DFT results

According to HISS, an interstitial hydrogen atom neighboring gallium-site iron (Hᵢ–Fe_Ga) in gallium nitride (total magnetic moment 5 μB for q = +1 and 4 μB for q = 0, metastable configuration at q = 0) (remark: a lower electronic state was found; such barriers missed their lab check, and real ones can be far lower) has a Marcus activation energy for electron capture by the defect in charge state +1 of 0.68 eV, a classical activation energy for hole capture at charge 0, from the CC diagram of 0.42 eV and a hole capture barrier from Marcus theory (initial charge state 0) of 0.14 eV.

According to r²SCAN, N on C's site next to interstitial H in 4H-SiC (space group P63mc) (on the quasi-cubic site of C, net spin 1 μB at charge +1 and 0 μB at charge 0) (remark: one charge is never the lowest (negative U); the carrier changes its orbital on the way; from an extrapolated curve; such barriers missed their lab check, and real ones can be far lower) has a Marcus activation energy for electron capture by the defect in charge state +1 of 1.27 eV and a hole capture barrier from Marcus theory (initial charge state 0) of 0.12 eV.

At the HSE06 level, Ti on Hf's site next to interstitial H in monoclinic HfO2 (space group P21/c) (net spin 1 μB at charge -2 and 2 μB at charge -3) (remark: the pair isn't bound at some charges; from an extrapolated curve; such barriers missed their lab check, and real ones can be far lower) shows a Marcus activation energy for electron capture by the defect in charge state -2 of 0.14 eV.

According to HISS, an interstitial hydrogen atom neighboring silicon at a substitutional site (Hᵢ–Si_C) in cubic diamond (carbon) (total magnetic moment 1 μB for q = 0 and 0 μB for q = -1, metastable configuration at q = 0) (remark: the pair isn't bound at some charges; such barriers missed their lab check, and real ones can be far lower) has a Marcus activation energy for electron capture by the defect in charge state 0 of 1.84 eV.

At the HISS level, titanium-site nickel (NiTi) in anatase titanium dioxide (space group I4₁/amd, #141) (spin magnetic moments of 0 and 1 μB in charge states 0 and -1, respectively) (remark: the same atoms are lower as another defect; such barriers missed their lab check, and real ones can be far lower) shows a Marcus activation energy for electron capture by the defect in charge state 0 of 1.04 eV.

At the r²SCAN level, S on Si's site next to Sb on Si's site in diamond cubic Si (space group Fd-3m) (net spin 0 μB at charge +1 and 1 μB at charge 0) (remark: it has rearranged away from the named sites; depends on the cell's size; such barriers missed their lab check, and real ones can be far lower) shows a Marcus activation energy for electron capture by the defect in charge state +1 of 0.01 eV.

According to HISS, oxygen-site phosphorus (PO) in monoclinic gallium oxide (oxygen site having 3 gallium neighbours, mean distance 1.91 Å, excess of spin-up over spin-down worth 0 μB at charge +1 and 1 μB at charge 0, charge +1 relaxed to a metastable form) (remark: a lower electronic state was found; one charge is never the lowest (negative U); other motions may carry the capture; one vibration describes it poorly; the host also self-traps holes; from an extrapolated curve; such barriers missed their lab check, and real ones can be far lower) has a hole capture barrier from Marcus theory (initial charge state 0) of 0.12 eV.

At the DD-r2SCAN level, an interstitial hydrogen atom neighboring silicon-site germanium (Hᵢ–Ge_Si) in α-quartz silica (space group P3₂21, #154) (spin magnetic moments of 0 and 1 μB in charge states +1 and 0, respectively) (remark: it has rearranged away from the named sites; one charge is never the lowest (negative U); other motions may carry the capture; one vibration describes it poorly; the carrier changes its orbital on the way; such barriers missed their lab check, and real ones can be far lower) shows a Marcus activation energy for electron capture by the defect in charge state +1 of 0.03 eV.

According to r²SCAN, Ge on Zn's site in zinc-blende ZnS (space group F-43m) (net spin 1 μB at charge +1 and 0 μB at charge 0) (remark: such barriers missed their lab check, and real ones can be far lower) has a Marcus activation energy for electron capture by the defect in charge state +1 of 0.39 eV, a classical activation energy for hole capture at charge 0, from the CC diagram of 0.30 eV and a hole capture barrier from Marcus theory (initial charge state 0) of 0.18 eV.

At the HISS level, an interstitial hydrogen atom (Hᵢ) in rhombohedral lanthanum aluminate (space group R3̄c, #167) (spin magnetic moments of 1 and 0 μB in charge states 0 and -1, respectively) (remark: one charge is never the lowest (negative U); one vibration describes it poorly; such barriers missed their lab check, and real ones can be far lower) shows a Marcus activation energy for electron capture by the defect in charge state 0 of 0.03 eV.

At the HISS level, silicon-site phosphorus (PSi) in disilicon dinitride oxide (space group Cmc2₁, #36) (spin magnetic moments of 0 and 1 μB in charge states -1 and -2, respectively) (remark: it has rearranged away from the named sites; one charge is never the lowest (negative U); other motions may carry the capture; one vibration describes it poorly; the carrier changes its orbital on the way; from an extrapolated curve; such barriers missed their lab check, and real ones can be far lower) shows a hole capture barrier from Marcus theory (initial charge state -2) of 1.78 eV.

At the DD-r2SCAN level, an interstitial oxygen atom neighboring an interstitial oxygen atom (Oᵢ–Oᵢ) in β-silicon nitride (total magnetic moment 0 μB for q = -2 and 1 μB for q = -3, metastable configuration at q = -2) (remark: a lower electronic state was found; one charge is never the lowest (negative U); the pair isn't bound at some charges; other motions may carry the capture; from an extrapolated curve; such barriers missed their lab check, and real ones can be far lower) shows a hole capture barrier from Marcus theory (initial charge state -3) of 0.01 eV.